DFT results

Task: estimate the r2SCAN with independent particles and HSE06's gap, at long wavelengths result for BaAg2GeS4 [I-42m, no. 121].
Answer: zero-frequency birefringence at the independent-particle level 0.167 and n(0) (IPA) 2.39

Q: What does DFT-r2SCAN give for AlB(0001) surface [R-3m, no. 166]?
A: The workfunction is 4.35 eV.